Simulation summary

The band of the umbrella of CH3 bonded to Si (3 modes per cell) at the reacting site before the step O-SiMe3* + SiH2Cl2 → O-SiH2Cl* + SiMe3Cl (earlier: SiMe3(NMe2) binds at O-H and loses NMe2 as HNMe2) on SiO2(101) (α-cristobalite, 4.9 single silanols/nm²) (1.6 nm² surface cell) was studied in r2SCAN+rVV10 (remark: such values missed their lab check in r2SCAN+rVV10), where its harmonic vibrational frequency of the band's lowest mode equals 1268 cm^-1 and its upper end of the band's harmonic frequency range equals 1279 cm^-1. Ti replacing Zn (Ti_Zn) in sphalerite (zinc sulphide) (lowest-energy configuration for each charge state) was studied in DFT (r2SCAN) (remark: not checked against measurements), where its relaxation volume in charge state +2 with the Fermi level at the valence band maximum equals 13.5 Å3, its relaxation volume at charge +2, Fermi level at the bottom of the conduction band equals 32.2 Å3, its change in formation energy per unit tensile biaxial strain in the (001) plane for charge state +2 with the Fermi level at the valence band maximum equals -53 meV/% and its strain derivative of the defect formation energy under uniaxial tension along [110], charge state +2, Fermi level at the VBM equals -27 meV/%. Within hybrid DFT (HSE06), a defect pair of S replacing O and Ta replacing Hf (S_O–Ta_Hf) in m-hafnia (charge -1, spin 1, on the O site with 3 Hf at a mean 2.08 Å, about C1 symmetry, nucleus: Hf with 6 O at 2.04 to 2.34 Å and 1 S at 2.37 Å, 4.41 Å from the atom with the most spin) is found to have a net spin within the atom's Voronoi cell of 0.025 electrons, an integrated s spin density inside the atomic PAW sphere of 0.001 electrons, a site-projected net spin of p character (PAW sphere) of 0.001 electrons and a d-orbital spin population in the atom's PAW sphere of 0.021 electrons. Within DFT (r2SCAN), an O atom (bonded to 4 In; 3.92 Å from the defect) at interstitial H (charge -1; as a hydroxyl; nearest metals In at 2.6 Å, In at 2.7 Å, In at 2.7 Å, In at 2.9 Å and In at 3.5 Å) in amorphous In2O3 (remark: not checked against measurements; a learned potential made the glass; it may ionize in a larger cell; metals trap two of the electrons, and in HSE06 such forms are almost never as stable as charge +1; includes a lasting rearrangement of the glass; without the cell's charged background, about 0.2 eV higher per unit of positive charge; with the core hole its sign may differ) is found to have an initial-state O 1s core-level shift (CLS) from the mean O binding energy in the defect-free film of 0.05 eV and a defect-induced initial-state shift in the O 1s binding energy of the same atom of -0.03 eV. a 4-atom Ta cluster on bare β-Si3N4(0001) (most favorable lying-down configuration) was studied in r2SCAN+rVV10 (remark: the surface is metastable, as it has a lower form), where its minimum Ta-Ta interatomic distance in the cluster equals 2.51 angstrom, its nearest-neighbor distance to a surface N atom equals 1.96 angstrom, its Bader net charge on the supported cluster (positive = electron-deficient) equals 4.52 e, its total Hirshfeld spin moment of the cluster equals 3.7 μ_B and its adhesion energy from a single-point free-cluster reference at the supported geometry (positive if bound) equals 23.94 eV. Within r2SCAN on HSE06 geometries, Pd replacing Al (Pd_Al) in corundum (aluminum oxide) (charge 0, spin 1/2, about C1 symmetry, nucleus: O with 4 Al at 1.85 to 1.98 Å, 4.7 Å from the atom with the most spin) (remark: in a test radical the isotropic part was over 25% off the all-electron value) is found to have an isotropic ¹⁷O hyperfine constant A_iso of -4.49 MHz and an A_dip(¹⁷O) (A∥ = A_iso + 2A_dip) of -1.62 MHz. Within rev-vdW-DF2, solid Fe(C14H14O) (C14H14O has SMILES CC(CC([O-])=C1C=CC=C1)c1cc[cH-]c1) (crystal type: molecular, space group: P212121, formula units per primitive cell: 4) (remark: this method missed its lab check on differences between like compounds; melting and decomposition are ignored; this method overstates metal-organics' vapor pressures, on average over tenfold; this functional's sublimation energies depend on the pseudopotentials) is found to have a log10 VP (Pa, 25 °C) of -2.8, a log10 VP (Pa, 75 °C) of 0.0, a log10 VP (Pa, 125 °C) of 2.0, a log10 VP (Pa, 175 °C) of 3.5 and a solid–vapour equilibrium temperature at 1 Torr of 402 K. Cl replacing N (Cl_N) in wurtzite aluminum nitride (total magnetization (μB): 1 for q = +1, 0 for q = 0, metastable minimum for q = 0) was studied in DD-r2SCAN (remark: such barriers missed their lab check, and real ones can be far lower), where its classical barrier to electron trapping by the defect in charge state +1, from configuration-coordinate curves equals 0.02 eV and its Marcus barrier height for electron trapping at the defect with charge +1 equals 0.02 eV. A defect pair of B replacing Ga and Mn replacing Ga (B_Ga–Mn_Ga) in wurtzite gallium(III) nitride (charge +2, Cs symmetry, local vibrational mode: the 7th highest of 8 found about its light atoms, in a phonon gap) was studied in DFT (r2SCAN) (remark: its lab check passed, but had no case like this), where its harmonic vibrational frequency shift on substituting ¹⁰B for the defect's ¹¹B equals 3.7 cm^-1. Within hybrid DFT (HSE06), interstitial H near the SiO2 interfaces with the +c and −c polar faces of 4H-SiC (interface model 3) (Si-face (0001) 4H-SiC/a-SiO2 interface 1, 3.1 Å on the SiO2 side, bonded to 1 O in the +1 state and to 1 Si in the -1 state) (remark: one site in one model; its depth differs with its charge; this method missed its lab check; includes rebonding) is found to have a ΔQ (+1/-1) of 10.3 amu^½ Å. A defect pair of F replacing O and Li replacing Ga (F_O–Li_Ga) in β-gallium(III) oxide (charge state +2, S = 3/2, at the Ga site coordinated by 4 O (average distance 1.84 Å) and the O site coordinated by 4 Ga (average distance 2.01 Å), approximately Cs symmetry) was studied in hybrid DFT (HSE06) (remark: the ground state is unsure), where its net unpaired spin on all fluorine atoms combined equals 0.00 electrons, its net unpaired spin on all gallium atoms combined equals -0.06 electrons, its net unpaired spin on all lithium atoms combined equals -0.01 electrons and its net unpaired spin on all oxygen atoms combined equals 3.06 electrons. Within RPBE, silicon carbide (SiC) (space group P63mc) (6H, tensile loading ∥ [2-1-10], uniaxial stress state) (remark: not checked against measurements) is found to have a critical engineering strain ε_c at peak tensile stress of 27.5 %.